Crystal, System, Method, Remark, Initial-state In 1s binding-energy shift (relative to its element's mean in the defect-free film) [eV], Initial-state In 1s binding-energy shift (relative to the same atom without the defect) [eV]
amorphous InGaZnO4 (cooled at 3 K/ps), "In atom (bonded to 6 O; 3.62 Å from the defect) at interstitial H (charge -1; as H on metal; nearest metals Zn at 1.7 Å, In at 1.8 Å, In at 2.8 Å, Ga at 3.3 Å and Zn at 3.5 Å)", r2SCAN, "not checked against measurements; a learned potential made the glass; usually not the lowest form at this charge; without the cell's charged background, about 0.2 eV higher per unit of positive charge; with the core hole its sign may differ", 0.11, -0.14